DFT results

HSE06 gives Zr6Ge2N in P-31m (remark: without LO-TO splitting) a highest Γ-point phonon frequency of 398 cm-1.
PET-OMat-S (machine-learned potential) gives Pd5Li2Sb in I4/mmm, #139 (remark: without LO-TO splitting) a highest Γ-point phonon frequency of 415 cm-1.
PBEsol gives KIn3As2Se2 in P-4m2, #115 (remark: without LO-TO splitting) a highest Γ-point phonon frequency of 225 cm-1.
MACE-MPA-0 (machine-learned potential) gives In2SnO in P6_3/mmc, #194 (remark: without LO-TO splitting) a highest Γ-point phonon frequency of 153 cm-1.